formula	symmetry	method	remark	result
MgRu2Si	Cmcm, orthorhombic	DFT-r2SCAN	-	atomic volume 14.2 Å^3/atom
Ba2GeTe2Se2	P21/m, monoclinic	DFT-HSE06	-	computed bandgap 1.55 eV
hexagonal cobalt(0001)/BaMg2P2(0001) junction, coincidence cell 2	-	r2SCAN+rVV10	this method failed a lab check: work of separation	work of separation W_sep 1.65 J/m²
magnesium(0001)/SiC2N4(100) junction, coincidence cell 3	-	r2SCAN+rVV10	-	shortest nearest-neighbour distance across the interface 2.12 Å
lanthanum fluorosulfide (101)/orthorhombic cesium lead bromide (010) junction, coincidence cell 2	-	r2SCAN+rVV10	-	work of separation W_sep 0.802 J/m²; shortest nearest-neighbour distance across the interface 2.65 Å; interfacial dipole -0.383 eV
calcium peroxide (001) with a tetragonal germanium dioxide (100) overlayer	-	r2SCAN+rVV10 with HSE06 band edges	-	Ev(GeO2) - Ev(CaO2) -2.81 eV; Ec(GeO2) - Ec(CaO2) -4.17 eV
KYS2(10-14)/tetragonal barium titanate (110) junction, coincidence cell 2	-	r2SCAN+rVV10	-	work of separation W_sep 1.01 J/m²; shortest nearest-neighbour distance across the interface 2.20 Å; interfacial dipole 0.599 eV
yttrium/gallium antimonide (001) Schottky junction	-	r2SCAN with HSE06 band edges	this method failed a lab check: a barrier's change between two contacts on one III–V crystal; this method failed a lab check: a barrier's change between two nitrides or other such compounds on Si or Ge	electron barrier height -0.000589 eV; hole barrier height 0.538 eV
beryllium telluride (110)/gallium phosphide (110) junction	-	r2SCAN+rVV10	-	work of separation W_sep 1.63 J/m²; shortest nearest-neighbour distance across the interface 2.13 Å; interfacial dipole -0.173 eV
Fdd2 Sr3As4(110) on I41/amd Mg2NF(001)	-	r2SCAN+rVV10 with HSE06 band edges	-	Ev(Sr3As4) - Ev(Mg2NF) 1.03 eV; Ec(Sr3As4) - Ec(Mg2NF) -1.51 eV
Pd(001) on Sc2O3(110) (bixbyite structure)	-	r2SCAN+rVV10 with HSE06 band edges	-	electron barrier height 3.01 eV
Fm-3m LuS(100) on Fm-3m ScS(100)	-	r2SCAN+rVV10	-	work of separation W_sep 1.60 J/m²; shortest nearest-neighbour distance across the interface 2.64 Å; contact potential difference (CPD) -0.280 eV
scandium dodecaboride (100)/ruthenium(10-10) junction, coincidence cell 2	-	r2SCAN+rVV10	-	work of separation W_sep 4.51 J/m²; shortest nearest-neighbour distance across the interface 1.95 Å; contact potential difference (CPD) 0.0953 eV
P63/mmc Re(0001) on F-43m BeSe(111)A	-	r2SCAN+rVV10 with HSE06 band edges	this method failed a lab check: a barrier's change between two metals on one substrate	electron barrier height 1.35 eV; hole barrier height 1.99 eV
AlInP2(100) [zincblende (110)]/strontium titanate (110) junction	-	r2SCAN+rVV10	-	work of separation W_sep 1.70 J/m²; shortest nearest-neighbour distance across the interface 1.82 Å; interfacial dipole 1.83 eV
rhodium germanide/AlGaAs2(110) Schottky junction	-	r2SCAN with HSE06 band edges	this method failed a lab check: a barrier's change between two contacts on one III–V crystal; this method failed a lab check: a barrier's change between two nitrides or other such compounds on Si or Ge	electron barrier height 0.840 eV; hole barrier height 0.900 eV
film of LaPb3(110) on aluminum nitride (11-20)	-	r2SCAN+rVV10 with HSE06 band edges	this method failed a lab check: a barrier's change between two metals on one substrate	electron barrier height 2.53 eV; hole barrier height 3.11 eV
P4/mcc NbTe4(111) on P63/mmc MoS2(0001)	-	r2SCAN+rVV10 with HSE06 band edges	this method failed a lab check: a barrier's change between two metals on one substrate	electron barrier height 0.484 eV; hole barrier height 0.963 eV
InGaTe3	Cc, monoclinic	DFT-r2SCAN	-	total magnetic moment per atom 0.00 μ_B/atom
LaPb3(100)/silicon(100) junction	-	r2SCAN+rVV10	this method failed a lab check: work of separation	work of separation W_sep 1.61 J/m²
Fm-3m Al(100) on Pa-3 PtP2(100)	-	r2SCAN+rVV10	-	shortest nearest-neighbour distance across the interface 2.35 Å; interfacial dipole -1.02 eV
lithium(100)/tantalum carbide (100) junction	-	r2SCAN+rVV10	-	work of separation W_sep 1.72 J/m²; shortest nearest-neighbour distance across the interface 2.05 Å; contact potential difference (CPD) -0.531 eV
NaInSe2(01-12) with an indium monoselenide (0001) [P63/mmc] overlayer	-	r2SCAN+rVV10 with HSE06 band edges	-	Ev(InSe) - Ev(NaInSe2) 0.833 eV; Ec(InSe) - Ec(NaInSe2) 0.174 eV
hafnium disulfide monolayer/rhenium(0001) interface	-	r2SCAN+rVV10	-	work of separation without relaxation 1.35 J/m²; sheet-to-surface distance 2.24 Å; WF of the contact 5.05 eV; shift of the vacuum level caused by the 2D overlayer 0.0161 eV